Simulation summary

| crystal | symmetry | system | theory | remark | result |
|---|---|---|---|---|---|
| IrIn2 | No. 70 | -2.25% uniaxial strain along [100] | HSE06 hybrid DFT | - | density of states N(E) averaged over approximately EF ± 0.4 eV 0.390 states/eV per atom; E_strained − E_unstrained 4.655 meV per atom; σ (uniaxial, tension positive) -3.317 GPa |
| ordered Nb0.5Ta1.5C | No. 12 | +1.5% biaxial strain in the (001) plane | r2SCAN meta-GGA | - | density of states N(E) averaged over approximately EF ± 0.4 eV 0.273 states/eV per atom; E_strained − E_unstrained 9.360 meV per atom; mean in-plane stress (negative in compression) 7.141 GPa |
| U4ReOsAl6 | P-3m1 | +3% uniaxial strain along [0001] | PBEsol+SOC | - | density of states N(E) averaged over approximately EF ± 0.4 eV 1.730 states/eV per atom; maximum local spin moment 1.612 Bohr magnetons; largest orbital moment magnitude on any atom 1.035 Bohr magnetons |
| Nb5B6 | No. 65 | +0.5% biaxial strain in the (001) plane | r2SCAN meta-GGA | - | density of states N(E) averaged over approximately EF ± 0.4 eV 0.274 states/eV per atom; E_strained − E_unstrained 0.933 meV per atom; mean in-plane stress (negative in compression) 2.848 GPa |
| NbIrSi | No. 62 | on the lattice of ZrIrSi | DFT (PBEsol) | - | density of states N(E) averaged over approximately EF ± 0.4 eV 0.474 states/eV per atom; GH 99.59 GPa; E_Hill 253.0 GPa; ν_VRH 0.270; longitudinal sound velocity vl (polycrystalline) 5.366 km s⁻¹; isotropic aggregate VS 3.010 km s⁻¹ |
| Si6C5Sn | No. 156 | at 1.5 GPa | HSE06 hybrid DFT | - | density of states N(E) averaged over approximately EF ± 0.4 eV 0.176 states/eV per atom |
| Hf5Sb4 | P63/mcm | - | DFT-LDA | - | density of states N(E) averaged over approximately EF ± 0.4 eV 0.571 states/eV per atom |
| ordered ZrSe1.6Te0.4 | No. 156 | -3% biaxial strain in the (0001) plane | optB88-vdW | - | density of states N(E) averaged over approximately EF ± 0.4 eV 0.230 states/eV per atom |
| Zr8In4GaSn3 | No. 139 | on the lattice of Zr8In4Al3Ga | r2SCAN meta-GGA | - | density of states N(E) averaged over approximately EF ± 0.4 eV 0.521 states/eV per atom |
| Y4CoIrPd | No. 10 | - | r2SCAN meta-GGA | - | density of states N(E) averaged over approximately EF ± 0.4 eV 0.526 states/eV per atom; GH 35.62 GPa; E_Hill 94.28 GPa; ν_VRH 0.323; longitudinal sound velocity vl (polycrystalline) 4.238 km s⁻¹; isotropic aggregate VS 2.166 km s⁻¹ |
| ordered Sc4.5Al1.5N | No. 164 | at 4 GPa | revTPSS | doubtful: the average over energy may be far from the value at the Fermi level itself, and can even change the other way | density of states N(E) averaged over approximately EF ± 0.4 eV 0.751 states/eV per atom |
| Hf4Ag3Au5 | No. 107 | - | DFT (PBEsol) | - | density of states N(E) averaged over approximately EF ± 0.4 eV 0.385 states/eV per atom |
| ordered FeSi0.25Ge0.75 | No. 8 | spins ferromagnetic | rMS-RPBEl | - | density of states N(E) averaged over approximately EF ± 0.4 eV 0.567 states/eV per atom; electron spin polarization in an energy window around EF -32.25 %; maximum local spin moment 1.713 Bohr magnetons |
| La6Sb3PSe2 | No. 12 | - | HSE06 hybrid DFT | - | density of states N(E) averaged over approximately EF ± 0.4 eV 0.287 states/eV per atom |
| Pt5Al6 | No. 71 | on the lattice of Ni5Al6 | PBEsol+SOC | doubtful: the average over energy may be far from the value at the Fermi level itself, and can even change the other way | density of states N(E) averaged over approximately EF ± 0.4 eV 0.300 states/eV per atom |
| Ta2Pt3S6Se4 | P3m1 | - | OFR2 | - | density of states N(E) averaged over approximately EF ± 0.4 eV 0.278 states/eV per atom |
| TaNb6Co6 | No. 166 | +0.75% biaxial strain in the (10-10) plane | DFT (PBEsol) | - | density of states N(E) averaged over approximately EF ± 0.4 eV 1.085 states/eV per atom; E_strained − E_unstrained 1.952 meV per atom; mean in-plane stress (negative in compression) 3.239 GPa |
| Ti2Ta3Si4 | No. 14 | - | HSE06 hybrid DFT | - | density of states N(E) averaged over approximately EF ± 0.4 eV 0.320 states/eV per atom |
| CoAlSi | No. 62 | - | vdW-DF-C09 | - | density of states N(E) averaged over approximately EF ± 0.4 eV 0.454 states/eV per atom |
| Ti2Ru2CoCuAl2 | No. 115 | P-4m2 order with 100% unlike pairs | r2SCAN meta-GGA | - | density of states N(E) averaged over approximately EF ± 0.4 eV 0.512 states/eV per atom |
| Mn2FePtNi8 | Cm | +1.6% biaxial strain in the (100) plane | HSE06 hybrid DFT | - | density of states N(E) averaged over approximately EF ± 0.4 eV 0.206 states/eV per atom; electron spin polarization in an energy window around EF 0.31 %; maximum local spin moment 3.942 Bohr magnetons |
| NbPt3S8 | No. 164 | +3.6% biaxial strain in the (0001) plane | r2SCAN+rVV10 | - | density of states N(E) averaged over approximately EF ± 0.4 eV 0.238 states/eV per atom |
| AgAu4PdSn2 | No. 6 | Pm order with 67% unlike pairs | DFT (PBEsol) | - | density of states N(E) averaged over approximately EF ± 0.4 eV 0.334 states/eV per atom; ΔE vs. Pmm2 order 0.856 meV per atom |
| ZnIrBr6 | No. 147 | - | r2SCAN meta-GGA | - | density of states N(E) averaged over approximately EF ± 0.4 eV 0.668 states/eV per atom |